TM run on monoclinic ordered Cd₀.₇₅Hg₀.₂₅SnTe₂ (C2/m), In replacing Sn (site 1 of 2), 1 in 8 (remark: doubtful: it includes the strain energy of another functional's geometry) finished: substitution energy = -0.11 eV
HSE12s run on Cd3Hg2ZnTe6 (Pm) finished: calculated widest gap in the density of states around EF = 0.995 eV, calculated energy gap between occupied and unoccupied states = 0.995 eV